DFT results

HSE06 on r2SCAN+rVV10 geometries run on a (100) superlattice of rutile TiO2 and GeO2, 2 and 1 cation planes in turn, stress-free (remark: not checked against measurements) finished: energy relative to 0.667 rutile TiO2 + 0.333 rutile GeO2 = 12.9 meV per formula unit